DFT results

* clean (110) surface of InSb, neutral Ga atom on In's site, A = 1.80 nm² per surface cell: r2SCAN+rVV10 Bader charge of Ga in the topmost layer 0.33 e, Bader charge of Ga in the second atomic layer 0.37 e, Bader partial charge on gallium in the 3rd atomic layer 0.39 e, Ga Bader charge (4th atomic layer) 0.40 e, Bader atomic charge of Ga in layer 6 0.41 e
* (0001) surface of GaN with an Cl : top-Ga ratio of 3 : 4, top Ga atom (originally bonded to 3 N and 2 Cl) carrying 1 CF3COO (the surface has 1 Cl fewer), surface area of 1.05 nm² per cell: r2SCAN+rVV10 (remark: the polar slab has an unscreened field) Bader atomic charge of Ga 1.75 e, total Bader charge on the ligands -0.72 e, outward movement of the Ga atom -0.18 Å, d$_{min}$(Ga–surface) 1.92 Å, number of remaining Ga–surface bonds 3